| formula | system | theory | remark | vacuum level with the adsorbate relative to that of the adsorbate-free surface [eV] |
|---|---|---|---|---|
| amorphous SiO2 surface at a coverage of 4.1 OH per nm² | adsorbed product of the step O-H* + AlMe2(OiPr) → O-AlMe(OiPr)* + CH4, adsorption density 0.69 nm⁻² | r²SCAN on r²SCAN+rVV10 geometries | one small patch, and a learned potential made the glass; the surface is metastable, as it has a lower form; the product may have lower forms | -0.10 |